Simulation summary

Calculations on the reaction AlMe3 → AlMe2* + Me* (AlMe3 = trimethylaluminium) at a full inhibitor layer of acetic acid (bound by AcOH → C2H3O2* + ½ H2; 7.6 per nm²), less one molecule per cell, on bare Ru(0001) surface (lateral cell area: 1.57 nm²) with optB88-vdW//r2SCAN+rVV10 (remark: not checked against measurements; the top may be a constrained point on the way into the layer) yield a saddle-point energy relative to the isolated reactants of -0.34 eV.
Calculations on the reaction [C4H10O3P]H* + HfCl4 → [C4H10O3P]HfCl3* + HCl at a full inhibitor layer of butylphosphonic acid (bound by BuPO3H2 → PC4H10O3* + ½ H2; 5.4 per nm²) on bare W(110) (1.48 nm² cell) with rev-vdW-DF2//r2SCAN+rVV10 (remark: not checked against measurements; from a constrained structure, not a true saddle) yield a saddle-point energy relative to the isolated reactants of 2.90 eV and an activation energy from the adsorbed state of 3.31 eV.
Calculations on the etch step (*N)2SnF2 + HCl(g) → (*N)SnClF2 + *NH (HCl breaking the Sn-N back bond; once the site has reacted with 1 HF; Sn in place of the reacting Si atom; the site also has a dative bond to *NH2) on (0001) face of beta-Si3N4 carrying 6.0 NH2 and 6.0 NH groups per square nanometer (periodic slab with a lateral area of 1.50 nm²) with rev-vdW-DF2//r2SCAN+rVV10 (remark: r2SCAN+rVV10 missed its lab check on barriers; a higher saddle may lie on the way) yield a ΔETS vs. isolated reactants of 1.90 eV and an activation barrier in the backward direction from an intermediate of 2.37 eV.
With r2SCAN+rVV10, we obtain for the reaction O-H* + MoO2Cl2 → O-MoO2Cl* + HCl at a full inhibitor layer of tris(dimethylamino)(methyl)silane (bound by SiMe(NMe2)3 + H* → SiC5H15N2* + C2H7N; 1.4 per nm²) on amorphous SiO2 with 4.1×10¹⁴ OH/cm² (lateral cell area: 1.45 nm²) (remark: not checked against measurements; one patch of a glass that a learned potential made; the slab has a lower form) a saddle-point energy relative to the isolated reactants of 0.01 eV, an activation energy from the adsorbed state of 0.65 eV, an E(adsorbed products) − E(separated reactants) of -0.05 eV and a reaction energy from the separated reactants to the separated products of 0.02 eV.
Calculations on the reaction HfCp(NMe2)3 → Hf(C5H5)(NMe2)2* + NMe2* (HfCp(NMe2)3 = (cyclopentadienyl)tris(dimethylamido)hafnium) at a full inhibitor layer of acetylacetone (enol) (bound by Hacac → C5H7O2* + ½ H2; 2.7 per nm²) on bare Cu(111) surface (lateral cell area: 1.48 nm²) with optB88-vdW//r2SCAN+rVV10 (remark: not checked against measurements; a structure isn't fully relaxed; from a constrained structure, not a true saddle; the inhibitors move aside, over an unknown barrier) yield a saddle-point energy relative to the isolated reactants of 1.39 eV, an activation energy from the adsorbed state of 2.42 eV and a shift of the transition-state energy by the inhibitor, inhibited less uninhibited surface, each at its best site of 1.79 eV.
Calculations on the reaction MoCl5 → MoCl4* + Cl* at a full inhibitor layer of benzenethiol (bound by PhSH + OH* → C6H5S* + H2O; 2.7 per nm²), less one molecule per cell, on amorphous Al2O3 with 7.2×10¹⁴ OH/cm² (lateral cell area: 1.11 nm²) with r2SCAN+rVV10 (remark: not checked against measurements; one patch of a glass that a learned potential made; the slab has a lower form) yield a saddle-point energy relative to the isolated reactants of -0.92 eV, an activation energy from the adsorbed state of 0.77 eV, a shift of the transition-state energy by the inhibitor, inhibited less uninhibited surface, each at its best site of 0.84 eV and an E(adsorbed products) − E(separated reactants) of -1.26 eV.
With optB88-vdW//r2SCAN+rVV10, we obtain for the reaction Mo(NtBu)2(NMe2)2 → Mo(NtBu)2(NMe2)* + NMe2* (Mo(NtBu)2(NMe2)2 = bis(tert-butylimido)bis(dimethylamido)molybdenum) at a full inhibitor layer of ethanol (bound by EtOH → C2H5O* + ½ H2; 6.7 per nm²), less one molecule per cell, on bare TiN(100) (1.78 nm² cell) (remark: not checked against measurements) a saddle-point energy relative to the isolated reactants of 1.07 eV, an activation energy from the adsorbed state of 1.99 eV and a shift of the transition-state energy by the inhibitor, inhibited less uninhibited surface, each at its best site of 3.69 eV.
Calculations on the reaction O-[C3H9Si]* + HfI4 → O-HfI3* + [C3H9Si]I at a full inhibitor layer of (dimethylamino)trimethylsilane (bound by SiMe3(NMe2) + H* → SiC3H9* + C2H7N; 2.5 per nm²), less one molecule per cell, on amorphous HfO2 with 6.7 OH per nm² (1.19 nm² cell) with r2SCAN+rVV10 (remark: not checked against measurements; one patch of a glass that a learned potential made) yield a saddle-point energy relative to the isolated reactants of 0.07 eV, an activation energy from the adsorbed state of 1.45 eV, an E(adsorbed products) − E(separated reactants) of -1.03 eV and a reaction energy from the separated reactants to the separated products of -0.62 eV.
Calculations on the reaction Si-N + H2S → Si-SH + H-N of one molecule with one Si-N bond in amorphous hydrogenated silicon carbonitride (a-SiCN:H) containing 39 at.% hydrogen (Si36N22C28H54 model) (average of 3 typical bonds) with r2SCAN+rVV10 (remark: barely checked against measurements; the glass is a bond-switching model; probably about 0.2 eV too low, to judge by coupled cluster on molecules; many such bonds gave no path; at some sites the attacked bond doesn't fully break; at some sites it includes a lasting rearrangement of the glass) yield a TS energy (relative to the isolated molecule and bare glass) of 1.57 eV.
Calculations on the reaction InCp → C5H4In* + H* (by C-H scission; InCp = (cyclopentadienyl)indium) on bare Mo(110) surface (lateral cell area: 1.12 nm²) with rev-vdW-DF2//r2SCAN+rVV10 (remark: r2SCAN+rVV10 missed its lab check on barriers; a higher saddle may lie on the way) yield a saddle-point energy relative to the isolated reactants of -1.99 eV.
Calculations on the reaction Si-N + NH3 → Si-NH2 + H-N of one molecule with one Si-N bond in hydrogenated amorphous silicon nitride (a-SiN:H, 20 at.% H, Si44N62H26 supercell) (one representative bond, d(Si–N) = 1.75 Å, forming ∠Si–N–Si = 116° and 125°, attacked Si bound to 4 N, leaving N to 3 Si) with r2SCAN+rVV10 (remark: barely checked against measurements; the glass is a bond-switching model; probably about 0.2 eV too low, to judge by coupled cluster on molecules; the attacked bond doesn't fully break) yield a TS energy (relative to the isolated molecule and bare glass) of 2.86 eV and an activation energy relative to the molecule's lowest-energy state next to the bond of 3.11 eV.